Simulation summary

gaseous AsHBr2⁺ (doublet, cation of: dibromoarsine) was studied in ωB97X-D3(BJ), where its As–H distance equals 1.511 angstrom, its As–Br distance (center to ligand) equals 2.218 angstrom, its Br–As–Br valence angle equals 112 ° and its Br-As-H bond angle equals 107 °.
gaseous AsH2(OSiMe3)⁻ (doublet, anion of: (trimethylsiloxy)arsine) was studied in ωB97X-D3(BJ), where its As–H distance (center to ligand) equals 1.519 angstrom, its As–O distance equals 2.459 angstrom, its H–As–H valence angle equals 93 °, its min ∠H-As-O equals 81 ° and its widest angle at arsenic between As–H and As–O bonds equals 84 °.
gaseous AsH2(OiPr) was studied in PBE0-D3(BJ), where its As-L bond length (L bound through H) equals 1.534 angstrom, its As-L bond length (L bound through O) equals 1.781 angstrom, its IAO atomic charge at the As center equals 0.51 e and its q(As) of the central atom from Bader analysis equals 1.18 e.